Simulation summary

Formula; Symmetry; Case; Method; Remark; Work function Φ [eV]
Ta4N5; -; (100) film, ca. 14 Å thick; optPBE-vdW; -; 3.4
Sc3GeS2; -; (001) film, about 11 Å thick ({110} on the underlying cubic axes); HSE06; -; 2.5
GaNi2Sc4Ge4; C2/m; (110) slab, 11.4 Å slab; HSE12s; -; 3.4
GaCuPt2Sr; I-4m2; (100) slab, 6.3 Å slab; r2SCAN+SOC; -; 3.7
Mo2Nb2Zr; Cmcm; (001) slab, 4.7 Å slab; LDA; -; 4.1
Al3RuNb2; P63/mmc; (10-10) slab, 8.9 Å slab; MGGAC; -; 4.1
Fe7Mn; I4/mmm; (100) slab, 9.9 Å slab; BEEF-vdW; -; 5.0
TiS2; C2/m; sheet, 2 layers; LDA; -; 6.0
Nb2Ta5; -; (101) film, around 10 Å thick, {710} surface in the parent cubic setting, substitutional Ti on the outermost Ta sites; PBEsol; -; 3.6
Ag2GeSbS4; Pmn21; (010) surface, 12.0 Å film; PBEsol; doubtful; 4.9
Al3Zr2; P4/m; (110) slab, 4.7 Å slab; r2SCAN+D3(BJ); -; 3.6
Ga3RhLa; I4mm; (100) slab, 8.6 Å slab; HISS; -; 4.0
CrZr2N3; Immm; (010) slab, 9.0 Å slab; r2SCAN; -; 2.4
LaRuNAs; P4/nmm; (100) surface, 8.1 Å film; PBEsol; -; 3.3
Al2MoTi; Imm2; (010) slab, 8.4 Å slab; r2SCAN+D3(BJ)-ATM; -; 4.3
Al2PtIrMg4; P-6m2; (11-20) slab, 8.6 Å slab; PBEsol; -; 4.2
Mo2NbSSe5; -; sheet; HSE12; -; 5.7
PdAl2; Fm-3m; (110) surface, 14.6 Å film; PBEsol; -; 4.5
TaZrCrC3; Imm2; (010) slab, 6.7 Å slab; r2SCAN; -; 3.9
LaCa2N2; R-3m; (11-20) slab, 3.7 Å slab; TASK; -; 1.2
InAuPd2Sc4; R-3m; (11-20) slab, 11.8 Å slab; r2SCAN+SOC; -; 3.7
NiCo4; Immm; (010) slab, 7.0 Å slab; r2SCAN; -; 4.5
Sn2AgPd2; P-3m1; (10-10) slab, 7.8 Å slab; r2SCAN; -; 4.5
WSnS4; Pmmn; sheet, 1 layer; r2SCAN+rVV10+SOC; -; 6.0
In3Pt2Y2; C2/m; (001) slab, 13.6 Å slab; r2SCAN; -; 4.1
GaIr2Ta; -; (100) film, t_film ≈ 8 Å, surface ∥ parent {110}_tet; r2SCAN; -; 5.0
Pt2ScY; Fm-3m; (110) slab, 7.1 Å slab; HSE06; -; 3.5
W2Fe3Si; P63/mmc; (10-10) surface, 8.1 Å film; r2SCAN; doubtful; 4.7
In3Rh2Sc3; P-62m; (10-10) slab, 6.4 Å slab; LDA; -; 3.4
YScSb2; -; (001) film, about 8 Å thick ({110} on the underlying cubic axes); HSEsol; doubtful: this k-mesh is coarse for a metal; 4.0
Au4Ni; I4/m; (101) slab, 10.0 Å slab; LDA; -; 5.4
SnFe3Ge; R-3m; (10-11) slab, 4.2 Å slab; PBEsol; -; 4.6